DFT results

## Cu2O(100) with 5.6 bridging OH per nm² (a model of copper's native oxide), reaction O-H* + HfCl4 → O-HfCl3* + HCl at a full inhibitor layer of bis(dimethylamino)dimethylsilane (bound by SiMe2(NMe2)2 + H* → SiC4H12N* + C2H7N; 1.4 per nm²), 1.43 nm² cell, gas at 10 Pa
transition-state theory on optB88-vdW//r²SCAN+rVV10 results
remark: not checked against measurements; with estimated vibrations
log10(r_net / s⁻¹) per site at 150 °C, competing reactions neglected: 0.5
log10(r_net / s⁻¹) per site at 250 °C, competing reactions neglected: 2.8
log10(r_net / s⁻¹) per site at 350 °C, competing reactions neglected: 2.8

## bare NiSi(010), in the setting Pnma, whose b is the shortest axis, surface Ni atom (bonded to H and 4 Si, and to Ge of the adsorbate; 0.3 Å above the adsorbate-free surface's top heavy atom) beside intact adsorbed GeH4, coverage 0.89 per nm²
r²SCAN on r²SCAN+rVV10 geometries results
remark: the thin slab distorts; the surface is metastable, as it has a lower form; partly dissociated, with a bond stretched by over 18%; at best metastable, as a reacted form is lower
Bader charge on Ni in the ground state: -0.41 e
Bader charge of Ni with the core hole (hole charge included): -0.06 e

## clean Ru(0001), reaction [C5H7O2]* + Ru(cymene)(chd) → [C5H7O2]Ru(cymene)* + chd (Ru(cymene)(chd) = (1,3-cyclohexadiene)(p-cymene)ruthenium) at a full inhibitor layer of acetylacetone (enol) (bound by Hacac → C5H7O2* + ½ H2; 2.5 per nm²), at a gas pressure of 10 Pa, in a 1.57 nm² simulation cell
transition-state theory on optB88-vdW//r²SCAN+rVV10 results
remark: not checked against measurements; from a constrained structure, not a true saddle; the products lie above the transition state; with estimated vibrations
log10 k_fwd (k_fwd in s⁻¹, adsorbed reactant) at 250 °C: -7.7

## pristine (001) facet of C54-type TiSi2, C atom (bonded to 3 F and C; C-F 1.34 to 1.35 Å, C-C 1.52 Å) of intact adsorbed hexafluoroacetylacetone (enol), adsorbate coverage of 0.64 per nm²
r²SCAN ΔSCF on r²SCAN+rVV10 geometries results
remark: its lab check passed, but had no case like this; the thin slab distorts; the surface is metastable, as it has a lower form
C 1s core-level binding energy (CLBE, Fermi-level reference, aligned to one measured peak): 292.44 eV

## third intermediate in the aqueous cleavage of the In-O bond of [In(OH)3-OSi(OH)3]⁻ (a cluster model of a silicate of In) by HF2⁻, 3 further explicit waters, etchant at 1 mol/L, a path on which the metal first binds the new group; at this point: with the bond whole and a new group other than water on the metal
B3LYP-D4/C-PCM results
remark: continuum solvation is poor at so high a charge
In-O bond distance (bond to the leaving group): 2.474 angstrom

## InGaZnO4 (space group P2/m), magnesium at the zinc position paired with the hydrogen interstitial (Mg_Zn–H_i), Ga/Zn row ordering, q = +1
DFT (r2SCAN) results
net Bader charge of one oxygen atom located 2.8 Å from the centre of the defect: -1.34 e
net Bader charge of one oxygen atom located 2.9 Å from the centre of the defect: -1.29 e
net Bader charge of one indium atom located 3.0 Å from the centre of the defect: 1.91 e
net Bader charge of one oxygen atom located 3.0 Å from the centre of the defect: -1.31 e
net Bader charge of one gallium atom located 3.3 Å from the centre of the defect: 1.89 e
average Bader charge of 2 O atoms 3.6 Å from the defect center: -1.30 e

## unsupported 6-cation-layer ZrO2 (110) slab cleaved from the tetragonal P42/nmc phase, 3.6 × 3.6 × 5.2 Å cell setting, bare surfaces, lateral lattice parameters relaxed, areas from the unrelaxed slab
LDA on r²SCAN+rVV10 geometries results
remark: not checked against measurements
surface energy σ (mean of both faces): 1.95 J m-2
energy with respect to the bulk monoclinic (P21/c) phase: 590.7 meV per cation
energy of the uncleaved crystal above the bulk monoclinic phase (space group P21/c): 54.7 meV per cation
abs. face-to-face vacuum-level offset: 0.01 eV

## Si-I, substitutional sulfur atom paired with the oxygen interstitial (S_Si–O_i), charge +1, spin 1/2, about C1 symmetry, nucleus: Si with 4 Si at 2.35 to 2.36 Å, 5.78 Å from the atom with the most spin
hybrid DFT (HSE06) results
remark: the isotropic part lacks core polarization
²⁹Si A-tensor principal component of least magnitude: -25.4 MHz
²⁹Si principal hyperfine coupling constant (intermediate in magnitude): -25.9 MHz
silicon-29 hyperfine interaction along the principal axis of strongest coupling: -31.3 MHz

## Cu (space group Fm-3m), free-standing 1.24 nm thick (111) film, 6-atomic-layer slab, ordered N adsorption on the top side at a coverage of 9 × 10¹⁴ atoms/cm²
PBEsol on rescaled r²SCAN geometries results
remark: not checked against measurements
adsorption energy per N atom relative to ½ N2 (negative = bound, no ZPE): 1.76 eV

## cubic GaSb, ruthenium at the gallium position (RuGa)
DD-RSH-CAM results
most positive stable charge: 1 e

## NaBa2O (space group Cmme), r2SCAN structure, axes a < c < b
PBEsol + Boltzmann transport with a constant mean free path results
remark: the same calculation in r2SCAN missed its lab check; without dispersion, so weakly bound layers or chains may lie too far apart
ordinary RH at 295 K (H ∥ a, low-field limit, negative if electron-like): 6.63 ×10⁻¹⁰ m³/C
ordinary Hall coefficient R0 at 295 K in a weak field parallel to b (negative for electron-like carriers): -9.01 ×10⁻¹⁰ m³/C
low-field ordinary RH (295 K, H ∥ c): -5.27 ×10⁻¹⁰ m³/C
direction-averaged ordinary low-field Hall coefficient RH at 295 K (negative for electrons): -2.55 ×10⁻¹⁰ m³/C

## (110) CuCl surface, ligand transfer Cl* + Hacac → acac* + HCl, which hands acac to a top Cu atom (originally bonded to 3 Cl), 1.60 nm² supercell
r²SCAN+rVV10 results
remark: the product has a lower form; the whole slab distorted, so it may not be the real surface
zero-point vibrational energy correction to the overall reaction energy, separated reactants to separated products: -0.15 eV